First-principles data

Formula; Space group; Case; Method; Remark; me* [m_e]
InGa2Te2Se; Cm; -; rev-vdW-DF2; -; 0.16
Mg2CdHg2Te5; C222; -; r2SCAN+D4; -; 0.10
KPb2C2O6F; P63/mmc; two-dimensional (2D) nanosheet, N = 2 layers; r2SCAN+D3(BJ); -; 0.95
Li2CdSiTeSe3; Cm; -; r²SCAN; -; 0.20
BiAsS3; Pnma; -; PBEsol; -; 0.23
ordered MoSe0.5Te1.5; Cm; two-dimensional (2D) nanosheet, N = 3 layers; HSE06; -; 0.63
zinc metatitanate; Cmc21; -; OFR2; doubtful; 1.88
CdAlSbSe; R3m; -; HSE06; -; 0.13
SrMg5P4; P-3m1; -; HISS; -; 0.46
ordered Al0.625In0.375Se; Cm; -; rev-vdW-DF2; doubtful; 0.51
CsAlSe2; Ama2; -; PBEsol; -; 0.31
RbZnP; P-6m2; -; SG4; -; 0.12
HfZrTi2S8; C2/m; two-dimensional (2D) nanosheet, N = 2 layers; HISS; doubtful; 0.48
Ca3PBr2Cl; P4/mmm; -; LAK; -; 0.45
TlCl2Br; Cm; -; vdW-DF-cx; -; 0.53
Zr3S5Te; R3; -; HSE06+D3; -; 0.62